First-principles data

We ran PBEsol on randomly placed N vacancies in TiN in Fm-3m (2.9 per 100 lattice sites, or 6% of the N sites) and found that its shortest distance from N to the nearest N is 2.94 Å, its shortest distance from N to the nearest Ti is 2.01 Å and its shortest distance from Ti to the nearest Ti is 2.86 Å.